DFT results

Task: estimate the PET-OMat-S (machine-learned potential) result for a potassium substitutional on barium in orthorhombic barium zirconate in Imma (1 in 8) (remark: doubtful).
Answer: substitution energy 3.4 eV